Computed values

When orthorhombic BiPSr₃ (Pnma, No. 62) is calculated with r2SCAN+rVV10, the cV(298 K) is 0.239 J/g·K.
We ran r²SCAN on rhombohedral magnesium sulphide (R3m, No. 160) and found that its cV(298 K) is 0.773 J/g·K.